Calculated properties

With r²SCAN0, we obtain for BaSr2CaSe2S2 [P2/m, monoclinic] (remark: doubtful: it includes the strain energy of another functional's geometry) a mixing energy relative to BaSr2CaSe4 and BaSr2CaS4 in the P2/m structure of 23.24 meV per atom.